Compound; System; Functional; Remark; Thermodynamic energy threshold E_thr at 0 K [eV]
gas-phase dissociative ionization e⁻ + B(OEt)3 → B(OEt)2 + OEt⁺ (rearranged) + 2 e⁻; -; B2GP-PLYP-D3(BJ)//ωB97X-D3(BJ); not checked against measurements; 12.03
loss of H⁻ from RuH2F2 on gas-phase electron attachment to leave neutral RuHF2; -; r²SCAN-D4//ωB97X-D3(BJ); not checked against measurements; 1.83
gas-phase electron-impact dissociative ionization W(CO)5(OH2) + e⁻ → CO⁺ + W(CO)4(OH2) + 2e⁻; -; B2GP-PLYP-D3(BJ)//ωB97X-D3(BJ); not checked against measurements; 15.77
reaction CH3CF=CH2(g) + e⁻ → CH2CFCH2⁺(g) + H(g) + 2e⁻; parent molecule: 2-fluoropropene; r²SCAN-D4//ωB97X-D3(BJ); -; 12.22